{"compound": "AlGaNAs", "space_group": "No. 156", "system": "constrained to the GaAlNP lattice", "method": "DFT (PBEsol)", "mean NN distance [angstrom]": 2.023, "⟨dNN⟩ (As site, 4-fold coordination) [angstrom]": 2.324}
{"compound": "Sn2Si6C5Ge3", "space_group": "P3m1", "system": "+4.5% shear strain between [1-100] and [0001]", "method": "rev-vdW-DF2", "mean NN distance [angstrom]": 2.064, "shortest Si nearest-neighbour distance [angstrom]": 1.899, "longest Si–X distance (X = first-shell neighbor) [angstrom]": 2.435}
{"compound": "BiSbSe₃", "system": "2D slab, +1% uniaxial strain along the shortest lattice vector", "method": "DFT (PBE)", "mean NN distance [angstrom]": 2.881, "separation of the outermost nuclei along the surface normal [angstrom]": 6.947, "shortest Bi nearest-neighbour distance [angstrom]": 2.868, "longest Bi–X distance (X = first-shell neighbor) [angstrom]": 3.103, "in-plane lateral strain [%]": -0.262}
{"compound": "β-gallium(II) selenide", "system": "+1.12% [11̄00]/[0001] shear strain", "method": "PBE+D3(BJ)", "mean NN distance [angstrom]": 2.459, "shortest Se nearest-neighbour distance [angstrom]": 2.476, "longest Se–X distance (X = first-shell neighbor) [angstrom]": 2.476}
{"compound": "PbS", "space_group": "Fm-3m", "system": "on the lattice of PbSe", "method": "DFT (PBEsol)", "mean NN distance [angstrom]": 3.047, "⟨dNN⟩ (S site, 6-fold coordination) [angstrom]": 3.047}
{"compound": "TiVMo2N4", "space_group": "P-6m2", "system": "+0.75% shear strain between [11-20] and [0001]", "method": "DFT (PBEsol)", "mean NN distance [angstrom]": 2.105, "shortest Ti nearest-neighbour distance [angstrom]": 2.144, "longest Ti–X distance (X = first-shell neighbor) [angstrom]": 2.161}
{"compound": "BaSrZr2O6", "space_group": "P4mm", "system": "on the lattice of BaSrTi2O6", "method": "DFT (PBE)", "mean NN distance [angstrom]": 2.138, "avg. 1NN shell distance (Zr site) [angstrom]": 1.998}
{"compound": "platinum(IV) sulfide", "system": "2D slab", "method": "DFT (PBEsol)", "mean NN distance [angstrom]": 2.378, "separation of the outermost nuclei along the surface normal [angstrom]": 2.441, "lattice parameter a [angstrom]": 3.535, "⟨dNN⟩ (Pt site, 6-fold coordination) [angstrom]": 2.378}
{"compound": "Nb₅TaC₆", "space_group": "No. 174", "system": "-2% (0001) biaxial strain", "method": "r2SCAN meta-GGA", "remark": "doubtful: the cell's symmetry or starting geometry may have kept it from a lower structure", "mean NN distance [angstrom]": 2.156, "shortest Nb nearest-neighbour distance [angstrom]": 2.140, "longest Nb–X distance (X = first-shell neighbor) [angstrom]": 2.192}
{"compound": "SnSi₃", "space_group": "No. 6", "system": "constrained to the GeSi₃ lattice", "method": "DFT (PBEsol)", "mean NN distance [angstrom]": 2.312, "⟨dNN⟩ (Sn site, 4-fold coordination) [angstrom]": 2.493}
{"compound": "AlCuMn₂", "space_group": "No. 47", "system": "+1.5% [010]/[100] shear strain", "method": "DFT (PBEsol)", "mean NN distance [angstrom]": 2.556, "shortest Cu nearest-neighbour distance [angstrom]": 2.549, "longest Cu–X distance (X = first-shell neighbor) [angstrom]": 2.679}
{"compound": "TiGeO₄", "space_group": "No. 65", "system": "constrained to the SnGeO₄ lattice", "method": "DFT (PBE)", "mean NN distance [angstrom]": 1.993, "⟨dNN⟩ (Ti site, 6-fold coordination) [angstrom]": 2.022}
{"compound": "silver metagermanate", "space_group": "No. 36", "system": "constrained to the Na₂GeO₃ lattice", "method": "DFT (PBEsol)", "mean NN distance [angstrom]": 1.894, "⟨dNN⟩ (Ag site, 5-fold coordination) [angstrom]": 2.448}
{"compound": "Nb4BPTe2", "space_group": "P-3m1", "system": "+1.5% biaxial strain in the (0001) plane, other dimensions held", "method": "DFT (PBE)", "mean NN distance [angstrom]": 2.539, "shortest P nearest-neighbour distance [angstrom]": 2.444, "longest P–X distance (X = first-shell neighbor) [angstrom]": 2.444}
{"compound": "MoWSe₄", "system": "2D slab, biaxial strain ε∥ = -1.2%", "method": "DFT (PBEsol)", "mean NN distance [angstrom]": 2.511, "separation of the outermost nuclei along the surface normal [angstrom]": 3.368, "shortest Mo nearest-neighbour distance [angstrom]": 2.510, "longest Mo–X distance (X = first-shell neighbor) [angstrom]": 2.513}
{"compound": "zirconium(IV) sulfide", "system": "2D slab, -0.75% uniaxial strain along the shortest lattice vector", "method": "DFT-LDA", "mean NN distance [angstrom]": 2.524, "separation of the outermost nuclei along the surface normal [angstrom]": 2.891, "shortest Zr nearest-neighbour distance [angstrom]": 2.524, "longest Zr–X distance (X = first-shell neighbor) [angstrom]": 2.529, "in-plane lateral strain [%]": 0.141}
{"compound": "SiGe₃", "space_group": "No. 115", "system": "+3.6% biaxial strain in (001), no Poisson relaxation", "method": "DFT (PBEsol)", "mean NN distance [angstrom]": 2.484, "shortest Ge nearest-neighbour distance [angstrom]": 2.475, "longest Ge–X distance (X = first-shell neighbor) [angstrom]": 2.511}
{"compound": "Al₂NiCo", "space_group": "No. 123", "system": "+2.4% biaxial strain in (100), no Poisson relaxation", "method": "DFT (PBEsol)", "mean NN distance [angstrom]": 2.495, "shortest Co nearest-neighbour distance [angstrom]": 2.487, "longest Co–X distance (X = first-shell neighbor) [angstrom]": 2.487}
{"compound": "SiGe", "space_group": "No. 51", "system": "+5.4% [010]/[100] shear strain", "method": "DFT (PBE)", "mean NN distance [angstrom]": 2.407, "shortest Ge nearest-neighbour distance [angstrom]": 2.426, "longest Ge–X distance (X = first-shell neighbor) [angstrom]": 2.468}
{"compound": "SnTiS₄", "system": "2D slab, biaxial strain ε∥ = +1.2%", "method": "DFT (PBE)", "mean NN distance [angstrom]": 2.494, "separation of the outermost nuclei along the surface normal [angstrom]": 2.863, "shortest S nearest-neighbour distance [angstrom]": 2.462, "longest S–X distance (X = first-shell neighbor) [angstrom]": 2.640}
{"compound": "AgPtMo₂", "space_group": "No. 25", "system": "under uniaxial strain of -3.6% in the [010] direction, other dimensions fixed", "method": "DFT-LDA", "mean NN distance [angstrom]": 2.648, "shortest Ag nearest-neighbour distance [angstrom]": 2.659, "longest Ag–X distance (X = first-shell neighbor) [angstrom]": 2.825}
{"compound": "In6N5P", "space_group": "P3m1", "system": "+1.6% biaxial strain in the (0001) plane, other dimensions held", "method": "r2SCAN meta-GGA", "mean NN distance [angstrom]": 2.213, "shortest P nearest-neighbour distance [angstrom]": 2.455, "longest P–X distance (X = first-shell neighbor) [angstrom]": 2.603}
{"compound": "alpha-tin(II) selenide", "system": "under uniaxial strain of +2.25% in the [010] direction, other dimensions fixed", "method": "rev-vdW-DF2", "mean NN distance [angstrom]": 2.769, "shortest Se nearest-neighbour distance [angstrom]": 2.769, "longest Se–X distance (X = first-shell neighbor) [angstrom]": 2.848}
{"compound": "VTa₄N₅", "space_group": "No. 187", "system": "+1.6% biaxial strain in (0001), no Poisson relaxation", "method": "r2SCAN meta-GGA", "mean NN distance [angstrom]": 2.211, "shortest Ta nearest-neighbour distance [angstrom]": 2.224, "longest Ta–X distance (X = first-shell neighbor) [angstrom]": 2.245}